When an Ir atom occupying an In lattice site in ordered In0.5Al0.5P [P-4m2] is calculated with HSE06, the zero-phonon energy for hole capture at a centre of charge -1 is 1.34 eV, the relaxation energy for hole capture in charge state -1 is 0.18 eV, the avg. phonon energy (h⁺ capture at q = -1) is 36 meV, the Huang–Rhys factor S (lower bound, hole capture, q = -1) is 5.1, the ΔEb (classical, nonradiative hole capture, q = -1) is 1.80 eV and the PL band maximum ħω_max for radiative capture of a VBM hole in charge state -1 is 1.15 eV.
We ran r²SCAN with HSE06 band edges on a Ba atom occupying an In lattice site in ordered In0.25Al0.75P [P-43m] (ordered alloy) (remark: this method missed its lab check on levels) and found that its no-phonon line energy for electron trapping by the defect in charge state 0 is 1.28 eV, its Franck–Condon shift for electron capture at charge 0 is 0.33 eV, its avg. phonon energy (e⁻ capture at q = 0) is 24 meV, its classical ΔEb for nonradiative electron capture at charge 0 is 0.69 eV and its emission bandwidth at room temperature for electron capture by a center of charge 0 is 0.32 eV.
When an Ag atom occupying a Ta lattice site in ferroelectric lithium tantalate is calculated with r²SCAN with HSE06 band edges, the zero-phonon energy for hole capture at a centre of charge -3 is 2.78 eV, the relaxation energy for hole capture in charge state -3 is 0.89 eV, the avg. phonon energy (h⁺ capture at q = -3) is 77 meV, the Huang–Rhys factor S (lower bound, hole capture, q = -3) is 11.6, the ΔEb (classical, nonradiative hole capture, q = -3) is 1.01 eV and the PL FWHM (300 K, hole capture, initial charge -3) is 0.65 eV.
We ran r²SCAN with HSE06 band edges on Fe in an interstitial position in HfSiO4 (hafnium orthosilicate) [I41/amd] (remark: a lower state may be missing) and found that its no-phonon line energy for electron trapping by the defect in charge state +2 is 3.70 eV, its Franck–Condon shift for electron capture at charge +2 is 1.06 eV, its avg. phonon energy (e⁻ capture at q = +2) is 69 meV, its HR factor S, lower limit (e⁻ capture, charge state +2) is 15.4, its classical ΔEb for nonradiative electron capture at charge +2 is 1.65 eV and its emission bandwidth at room temperature for electron capture by a center of charge +2 is 0.68 eV.
We ran DD-RSH-CAM on Mn in an interstitial position in ordered Mg0.125Zn0.875Se [F-43m] (ordered alloy) (remark: a lower state may be missing; this method missed its lab check on levels) and found that its zero-phonon energy for hole capture at a centre of charge +1 is 2.82 eV, its relaxation energy for hole capture in charge state +1 is 1.00 eV, its avg. phonon energy (h⁺ capture at q = +1) is 19 meV, its Huang–Rhys factor S (lower bound, hole capture, q = +1) is 53.0, its ΔEb (classical, nonradiative hole capture, q = +1) is 0.83 eV and its PL band maximum ħω_max for radiative capture of a VBM hole in charge state +1 is 1.82 eV.
We ran DD-RSH-CAM on Na on Mg's site in MgZn3Se4 [P-43m] (an ordered alloy) (remark: not converged with the cell's size; a lower state may be missing; a charge may not be stable; this method missed its lab check on levels) and found that its no-phonon line energy for electron trapping by the defect in charge state 0 is 2.81 eV, its Franck–Condon shift for electron capture at charge 0 is 0.48 eV, its avg. phonon energy (e⁻ capture at q = 0) is 22 meV, its HR factor S, lower limit (e⁻ capture, charge state 0) is 22.4, its classical ΔEb for nonradiative electron capture at charge 0 is 2.79 eV and its free-to-bound emission peak (radiative electron capture, initial q = 0) is 2.33 eV.
When Ru on Cd's site in Mg3CdTe4 [P-43m] (an ordered alloy) is calculated with r²SCAN+rVV10 with HSE06 band edges, the zero-phonon energy for hole capture at a centre of charge -1 is 1.84 eV, the relaxation energy for hole capture in charge state -1 is 0.16 eV and the PL FWHM (300 K, hole capture, initial charge -1) is 0.21 eV.
When C in an interstitial position in ordered Mg0.5Zn0.5O [Pmc21] (ordered alloy) is calculated with r²SCAN with HSE06 band edges (remark: a lower state may be missing; a charge may not be stable), the zero-phonon energy for hole capture at a centre of charge +1 is 2.34 eV, the relaxation energy for hole capture in charge state +1 is 1.43 eV, the avg. phonon energy (h⁺ capture at q = +1) is 71 meV, the ΔEb (classical, nonradiative hole capture, q = +1) is 0.15 eV and the PL FWHM (300 K, hole capture, initial charge +1) is 0.80 eV.
We ran r²SCAN+rVV10 with HSE06 band edges on a Rh atom occupying an Al lattice site in ordered In0.75Al0.25As [P-43m] (ordered alloy) and found that its zero-phonon energy for hole capture at a centre of charge 0 is 0.54 eV, its relaxation energy for hole capture in charge state 0 is 0.11 eV, its avg. phonon energy (h⁺ capture at q = 0) is 19 meV, its Huang–Rhys factor S (lower bound, hole capture, q = 0) is 6.1, its ΔEb (classical, nonradiative hole capture, q = 0) is 0.39 eV and its PL FWHM (300 K, hole capture, initial charge 0) is 0.19 eV.
We ran HSE06 on Ar in an interstitial position in magnesium aluminum oxide spinel (remark: not converged with the cell's size; a lower state may be missing; the carriers may be the host's own; a charge may not be stable; this method missed its lab check on levels) and found that its no-phonon line energy for electron trapping by the defect in charge state +1 is 4.44 eV, its Franck–Condon shift for electron capture at charge +1 is 2.12 eV, its avg. phonon energy (e⁻ capture at q = +1) is 84 meV, its HR factor S, lower limit (e⁻ capture, charge state +1) is 25.4, its classical ΔEb for nonradiative electron capture at charge +1 is 0.63 eV and its free-to-bound emission peak (radiative electron capture, initial q = +1) is 2.31 eV.
We ran DD-RSH-CAM on an Ir atom occupying a Sc lattice site in cubic scandia [Ia-3] (lattice site of multiplicity 8 and Wyckoff letter a, bonded to 6 O, bond lengths averaging 2.12 Å) and found that its no-phonon line energy for electron trapping by the defect in charge state +1 is 4.18 eV, its Franck–Condon shift for electron capture at charge +1 is 1.04 eV, its avg. phonon energy (e⁻ capture at q = +1) is 81 meV, its HR factor S, lower limit (e⁻ capture, charge state +1) is 12.8, its classical ΔEb for nonradiative electron capture at charge +1 is 2.37 eV and its free-to-bound emission peak (radiative electron capture, initial q = +1) is 3.14 eV.
We ran r²SCAN with HSE06 band edges on a Rh atom occupying a Dy lattice site in cubic dysprosia (lattice site of multiplicity 8 and Wyckoff letter a, bonded to 6 O, bond lengths averaging 2.28 Å) and found that its no-phonon line energy for electron trapping by the defect in charge state +1 is 3.48 eV, its Franck–Condon shift for electron capture at charge +1 is 0.76 eV, its avg. phonon energy (e⁻ capture at q = +1) is 66 meV, its HR factor S, lower limit (e⁻ capture, charge state +1) is 11.5, its classical ΔEb for nonradiative electron capture at charge +1 is 2.45 eV and its emission bandwidth at room temperature for electron capture by a center of charge +1 is 0.57 eV.